{"formula": "B1 lead selenide", "case": "(001) slab, 6.1 Å film", "xc": "PBE", "remark": "doubtful: it includes the strain energy of another functional's geometry", "surface energy σ [J m-2]": 0.12}